NbWMoS6 (P3m1), As substituting for S (site 1 of 6), 1 in 24
functional: vdW-DF2
remark: doubtful: it includes the strain energy of another functional's geometry
substitutional energy: 2.61 eV

Ta7Mo (P2/m), Nb on the Ta site (site 2 of 4), 1 in 28
functional: HSE06 hybrid DFT
substitutional energy: 0.04 eV

Ti4O5 (I4/m), Pb on the Ti site, 1 in 16
functional: PET-MAD-S 1.6 (machine-learned potential)
substitutional energy: 5.66 eV

cinnabar-type HgSe, Mo on the Hg site, 1 in 12
functional: rVV10
remark: doubtful
substitutional energy: 1.27 eV